Computed values

With HSE06 hybrid DFT, we obtain for V<sub>Pt</sub>[0] (next to 6 Hf, 2 Pt and 4 Si) in HfPtSi (P2<sub>1</sub>/m) (36-atom cell, from the pure elements) (remark: doubtful: it includes the strain energy of another functional's geometry) a defect formation energy of 3.36 eV.

With DFT (PBEsol), we obtain for V<sub>Sr</sub>[0] (site 2 of 2) in Al<sub>2</sub>NbO<sub>9</sub>Sr<sub>3</sub> (P-3m1) (45-atom cell, from the pure elements) a defect formation energy of 8.87 eV.

Calculations on Ti<sub>i</sub>[0] in As<sub>2</sub>BaO<sub>8</sub>Ti (P-3) (36-atom cell, from the pure elements) with DFT (PBEsol) yield a defect formation energy of -3.10 eV.

With MACE-MPA-0 (machine-learned potential), we obtain for V<sub>Cu</sub>[0] (next to 8 Pd and 4 Sn) in cabriite (CuPd<sub>2</sub>Sn) (32-atom cell, from the pure elements) a defect formation energy of 0.39 eV.